Simulation summary

r2SCAN+rVV10 predicts that ZnMg2Te3 [Cc] has a hole effective mass mh* at 6° from the (001) normal of 0.61 mₑ, a b-axis hole effective mass of 0.86 mₑ and a hole effective mass at 6° from the a axis of 0.97 mₑ.
r2SCAN+rVV10 gives Ba2OSe [Pnma] a mh* along c of 2.6 mₑ, a hole effective mass along the a axis of 2.7 mₑ and a b-axis hole effective mass of 2.9 mₑ.
DFT-r2SCAN predicts that Nd6N3S4Br [Pnma] has a b-axis hole effective mass of 0.73 mₑ and a hole effective mass along the a axis of 5.8 mₑ.
r2SCAN+rVV10 predicts that Pb2TlCsBr6 [R3] has a m* of holes parallel to the (001) plane of 0.35 mₑ and a mh* along c of 0.44 mₑ.